SnSb2Te4 in R-3m, Mn substituting for Sb, 1 in 8 | rVV10 (remark: doubtful: the moment doesn't fit the electron count, so bands are partly filled on this k-mesh) | total magnetic moment per cell: 4.61 μB | largest local magnetic moment (spin contribution): 4.202 μB